Calculated properties

BaSrNi2Zn2Si2Ge2 (C222), 1 + 1 superlattice by r²SCAN+rVV10 → mean atomic volume 18.8 Å3/atom
MgCu2SnTe4 (P-42m) by r2SCAN → mean atomic volume 30.0 Å3/atom
Mo3W3Si2 (R-3), 2 + 2 superlattice by PET-OMat-S (machine-learned potential) → mean atomic volume 15.0 Å3/atom
Mg2Pt2AlGa (P-3m1), 2 + 2 superlattice by BEEF-vdW → mean atomic volume 16.6 Å3/atom
ZrTiSSe3 (Cm) by HSE06+D3(BJ) → mean atomic volume 21.6 Å3/atom
CoPd3 (I4/mmm) by EAM (force field) → mean atomic volume 14.0 Å3/atom
TaMoIrRh (Pmmm) by HSE12 → mean atomic volume 14.9 Å3/atom
Ag4PtAu (P-3m1), 3 + 3 superlattice by PBEsol → mean atomic volume 16.3 Å3/atom
TaRhCuPt3 (R3m) by r2SCAN → mean atomic volume 15.2 Å3/atom
Rb2HfF4Br2 (C2/m) by PBEsol → mean atomic volume 24.6 Å3/atom
CuAgO3 (P2), 2 + 2 superlattice by r2SCAN → mean atomic volume 11.2 Å3/atom
niobium disulfide (NbS2) (R-3m) by rev-vdW-DF2 → mean atomic volume 19.5 Å3/atom